First-principles data

Calculations on La4Co2PdAuC2 (space group I4/mmm) with mBEEF (remark: doubtful: the cell and its end members may not have kept one structure) yield a La$_{2}$CoPdC–La$_{2}$CoAuC mixing energy (P4/mmm endmembers as reference) of -0.202 meV atom⁻¹.